First-principles data

Formula, Space group, Functional, Volume [Å³ per atom]
Zr3NiIr2Zn3, P-62m, r2SCAN meta-GGA, 16.5
La2CoSnO6, P21/c, r²SCAN+U, 13.1